Calculated properties

According to HSE06 on r2SCAN geometries, an O atom (bonded to 2 In, 1 Ga and 1 Zn; 3.98 Å from the defect) at interstitial H (charge +1; as a hydroxyl; nearest metals Zn at 2.5 Å, In at 2.6 Å, Ga at 2.6 Å, Zn at 2.6 Å and Zn at 2.8 Å) in reduced-density amorphous InGaZnO4 (ρ = 4.75 g cm⁻³) (remark: such values missed their lab check; a learned potential made the glass; includes a lasting rearrangement of the glass; the sign means little, as η is near 1) has a ¹⁷O C_Q of 2.57 MHz.